Computed values

ωB97M-V//ωB97X-D3(BJ) run on gaseous FeBr2(CO)2, name: dibromodicarbonyliron (remark: not checked against measurements) finished: vertical ionization energy = 9.23 eV, vertical electron affinity = 1.99 eV, adiabatic electron affinity = 2.55 eV, anion vertical detachment energy = 3.17 eV
ωB97M-V//ωB97X-D3(BJ) run on gaseous TaFCl3, name: trichlorofluorotantalum (remark: not checked against measurements) finished: vertical ionization energy = 8.02 eV, adiabatic ionization energy = 7.33 eV, vertical electron affinity = 1.28 eV
PBE0-D3(BJ)//ωB97X-D3(BJ) run on gaseous Ga(PH3), name: (phosphine)gallium (remark: not checked against measurements) finished: vertical ionization energy = 5.55 eV, adiabatic ionization energy = 5.42 eV, vertical electron affinity = 0.26 eV, adiabatic electron affinity = 0.40 eV, anion vertical detachment energy = 0.44 eV
PBE0-D3(BJ)//ωB97X-D3(BJ) run on gaseous Sn(OtBu)4, name: tetrakis(tert-butoxo)tin (remark: not checked against measurements) finished: vertical ionization energy = 8.84 eV, adiabatic ionization energy (the cation is rearranged) = 8.08 eV, adiabatic electron affinity = 0.97 eV, anion vertical detachment energy = 2.40 eV
r2SCAN-D4//ωB97X-D3(BJ) run on gaseous Mo(NtBu)2Br, name: bromobis(tert-butylimido)molybdenum (remark: not checked against measurements) finished: vertical ionization energy = 7.55 eV, adiabatic ionization energy = 7.10 eV, vertical electron affinity = 1.26 eV, adiabatic electron affinity = 1.52 eV, anion vertical detachment energy = 1.51 eV
PBE0-D3(BJ)//ωB97X-D3(BJ) run on gaseous RuCp2, name: bis(cyclopentadienyl)ruthenium finished: vertical ionization energy = 7.28 eV
CCSD(T)//ωB97X-D3(BJ) run on gaseous BeMe2, name: dimethylberyllium (remark: not checked against measurements) finished: vertical ionization energy = 10.66 eV, adiabatic ionization energy = 10.01 eV
PBE0-D3(BJ)//ωB97X-D3(BJ) run on gaseous InCl2(OEt), name: dichloro(ethoxo)indium (remark: not checked against measurements) finished: vertical ionization energy = 10.07 eV, vertical electron affinity = 0.83 eV, adiabatic electron affinity = 2.11 eV, anion vertical detachment energy = 3.21 eV
PBE0-D3(BJ)//ωB97X-D3(BJ) run on gaseous AlMe2(CH2Ph), name: (benzyl)dimethylaluminium finished: vertical ionization energy = 7.94 eV, adiabatic ionization energy = 7.41 eV
B2GP-PLYP-D3(BJ)//ωB97X-D3(BJ) run on gaseous FeO, name: iron monoxide (remark: the double hybrid and the other functionals disagree) finished: vertical ionization energy = 7.88 eV
B2GP-PLYP-D3(BJ)//ωB97X-D3(BJ) run on gaseous Ta(OH)3, name: trihydroxotantalum (remark: not checked against measurements) finished: vertical ionization energy = 6.36 eV, adiabatic ionization energy = 6.25 eV
PBE0-D3(BJ)//ωB97X-D3(BJ) run on gaseous GeMe2F2, name: difluorodimethylgermane (remark: not checked against measurements) finished: vertical ionization energy = 11.08 eV, adiabatic ionization energy = 10.40 eV
r2SCAN-D4//ωB97X-D3(BJ) run on gaseous AlCl3(NH3), name: amminetrichloroaluminium (remark: not checked against measurements) finished: vertical ionization energy = 10.21 eV, adiabatic ionization energy = 10.04 eV, vertical electron affinity = 0.21 eV, adiabatic electron affinity = 0.40 eV, anion vertical detachment energy = 0.45 eV
r2SCAN-D4//ωB97X-D3(BJ) run on gaseous TiCpBr3, name: tribromo(cyclopentadienyl)titanium (remark: not checked against measurements) finished: vertical ionization energy = 8.91 eV, adiabatic ionization energy = 9.14 eV, vertical electron affinity = 1.61 eV, adiabatic electron affinity = 2.09 eV, anion vertical detachment energy = 2.25 eV
ωB97M-V//ωB97X-D3(BJ) run on gaseous MoO2FCl, name: chlorofluorodioxomolybdenum (remark: not checked against measurements) finished: vertical ionization energy = 12.25 eV, adiabatic ionization energy = 11.87 eV, vertical electron affinity = 1.68 eV, adiabatic electron affinity = 2.50 eV, anion vertical detachment energy = 3.14 eV
PBE0-D3(BJ)//ωB97X-D3(BJ) run on gaseous tmeda, name: tetramethylethylenediamine finished: vertical ionization energy = 7.70 eV, adiabatic ionization energy = 6.79 eV
ωB97M-V//ωB97X-D3(BJ) run on gaseous PMe2(SMe), name: (methanethiolato)dimethylphosphine (remark: not checked against measurements) finished: vertical ionization energy = 8.49 eV, adiabatic ionization energy = 7.74 eV
ωB97M-V//ωB97X-D3(BJ) run on gaseous GaH(OtBu), name: (tert-butoxo)hydridogallium (remark: not checked against measurements) finished: vertical ionization energy = 7.79 eV, adiabatic ionization energy = 6.68 eV, vertical electron affinity = 1.02 eV, adiabatic electron affinity = 1.56 eV, anion vertical detachment energy = 2.03 eV
PBE0-D3(BJ)//ωB97X-D3(BJ) run on gaseous RhF2, name: rhodium difluoride (remark: not checked against measurements) finished: vertical ionization energy = 10.96 eV, adiabatic ionization energy = 10.69 eV, vertical electron affinity = 2.31 eV, adiabatic electron affinity = 2.42 eV, anion vertical detachment energy = 2.67 eV
ωB97M-V//ωB97X-D3(BJ) run on gaseous BBr, name: boron monobromide finished: vertical ionization energy = 9.93 eV, adiabatic ionization energy = 9.69 eV
CCSD(T)//ωB97X-D3(BJ) run on gaseous MoF4, name: molybdenum tetrafluoride (remark: not checked against measurements; a large triples correction) finished: vertical ionization energy = 10.01 eV
B2GP-PLYP-D3(BJ)//ωB97X-D3(BJ) run on gaseous BBr3, name: boron tribromide finished: vertical ionization energy = 10.41 eV, adiabatic ionization energy = 10.33 eV
ωB97M-V//ωB97X-D3(BJ) run on gaseous SiHFI2, name: fluorodiiodosilane finished: vertical ionization energy = 9.80 eV, adiabatic ionization energy = 9.53 eV
B2GP-PLYP-D3(BJ)//ωB97X-D3(BJ) run on gaseous HfCl4(CO), name: carbonyltetrachlorohafnium (remark: not checked against measurements) finished: vertical ionization energy = 11.56 eV, adiabatic ionization energy = 10.58 eV, vertical electron affinity = 0.74 eV, adiabatic electron affinity = 1.83 eV, anion vertical detachment energy = 2.76 eV